DFT results

HSE run on KNa(IO₃)₂ (R3) finished: calculated band gap = 4.2 eV
HSE run on Ge₂(OH)Br·H₂O (Cm) finished: calculated band gap = 0.7 eV
HSE run on Sr₅(AsO₄)₃Cl apatite finished: calculated band gap = 6.0 eV
r²SCAN+rVV10 run on LiYZnTe3 (Cmc21) finished: calculated band gap = 1.4 eV
r²SCAN run on ordered CoGe₀.₅Si₀.₅ (P2₁) finished: calculated band gap = 0.0 eV
HSE run on Sr(PF₆)F (P42₁2) finished: calculated band gap = 9.8 eV
r²SCAN+U run on NiMnIn₂O₆ (R3) finished: calculated band gap = 1.9 eV
r²SCAN run on Ac₃GaO₆ (P2₁/c) finished: calculated band gap = 4.2 eV
r²SCAN+rVV10 run on K₂PbSnSb₂ (P3m1) finished: calculated band gap = 0.5 eV
HSE run on Ra3SnSeS3 (R3m) finished: calculated band gap = 2.2 eV
HSE run on α-Mg₃Sb₂ finished: calculated band gap = 0.6 eV; vs measured: band gap = 0.8 eV
HSE run on KAuTe (Pmma) finished: calculated band gap = 2.1 eV
HSE run on TlAsF6 (R-3) finished: calculated band gap = 6.2 eV
vdW-DF-cx run on Ge₂Br (P3̄m1) finished: calculated band gap = 0.1 eV
HSE run on PbTa₂O₆ (P4/m) finished: calculated band gap = 4.1 eV
HSE run on SnIr2Se3 (P21) finished: calculated band gap = 0.0 eV
GGA-PBEsol run on KAgI₂ (I4/mcm) finished: calculated band gap = 2.5 eV
PBE0 run on LiTaSiO₅ (Cc) finished: calculated band gap = 6.3 eV
r²SCAN run on Ni₃GaAl₂ (P6/mmm) finished: calculated band gap = 0.0 eV
HSE run on Mg₂PtO₄ (Imma) finished: calculated band gap = 2.9 eV
r²SCAN+rVV10 run on NaAl6Ge (Cmcm) finished: calculated band gap = 0.0 eV
DD-r²SCANH with spin-orbit coupling run on Ti₂Ru₃Sb₂ (R3m) finished: calculated band gap = 0.8 eV
r²SCAN run on Mg₆CuPb₂ (P6̄2m) finished: calculated band gap = 0.0 eV
HSE run on RbZnPO₄ (P2₁) finished: calculated band gap = 5.7 eV
HSE run on NH₄Li₂Be₂F₇ (Pnma) finished: calculated band gap = 9.8 eV
r²SCAN run on LiH2PO4 (Pna21) finished: calculated band gap = 6.3 eV
optB86b-vdW run on Pd₃P₂S₈ (P3̄m1) finished: calculated band gap = 1.4 eV; vs measured: optical gap = 2.2 eV (approximate value)
HSE06+D3 run on TaNbO₄Br₂ (Amm2) finished: calculated band gap = 2.1 eV
HSE run on KLiO2 (P63/mmc) finished: calculated band gap = 3.5 eV
DD-r²SCANH with spin-orbit coupling run on defect chalcopyrite HgAl₂S₄ finished: calculated band gap = 3.7 eV
HSE run on SrBi₂Al₂O₇ (C2/m) finished: calculated band gap = 4.1 eV
r²SCAN+rVV10 run on VO₂F·H₂O (Cm) finished: calculated band gap = 2.3 eV